When a Ga atom (bonded to 5 O; 3.63 Å from the defect) at an O vacancy (charge 0; the missing O was bonded to 2 Ga and 1 Zn; nearest metals Zn at 1.4 Å, Ga at 1.6 Å, Ga at 2.6 Å, Ga at 3.2 Å and Zn at 3.5 Å) in non-crystalline InGaZnO4 formed by cooling at 3 kelvin per picosecond is calculated with LAK on r2SCAN geometries (remark: such values missed their lab check; a learned potential made the glass), the ⁷¹Ga NMR quadrupolar coupling parameter C_Q is -12.6 MHz. We ran HSE06 on r2SCAN geometries on a Ga atom (bonded to 5 O; to 4 O without the defect; 2.42 Å from the defect) at interstitial H (charge -1; as a hydroxyl; nearest metals Zn at 2.4 Å, Ga at 2.4 Å, Zn at 2.6 Å, Ga at 2.9 Å and Zn at 3.2 Å) in amorphous oxide with a metal composition of In:Ga:Zn = 1:3:6 (remark: such values missed their lab check; a learned potential made the glass; it may ionize in a larger cell; metals trap two of the electrons, and in HSE06 such forms are almost never as stable as charge +1) and found that its ⁷¹Ga NMR quadrupolar coupling parameter C_Q is 20.6 MHz. We ran LAK on r2SCAN geometries on a Ga atom (bonded to 4 O; 2.70 Å from the defect) at interstitial H (charge -1; as H on metal; nearest metals Zn at 1.6 Å, In at 2.1 Å, Ga at 2.7 Å, Zn at 2.8 Å and In at 3.2 Å) in amorphous oxide with a metal composition of In:Ga:Zn = 2:1:1 (remark: such values missed their lab check; a learned potential made the glass; usually not the lowest form at this charge) and found that its ⁷¹Ga NMR quadrupolar coupling parameter C_Q is 14.0 MHz. We ran LAK on r2SCAN geometries on a Ga atom (bonded to 4 O at 1.80 to 1.89 Å) in amorphous In-Ga-Zn oxide (In:Ga:Zn = 1:3:2) (defect-free, quenched sample 3) (remark: such values missed their lab check; a learned potential made the glass) and found that its ⁷¹Ga NMR quadrupolar coupling parameter C_Q is 22.2 MHz.